DFT results

* Mg4Pt2PdAg [R-3m, #166]: DFT-PBEsol lowest optical phonon at the zone centre (negative if imaginary) 70.10 cm⁻¹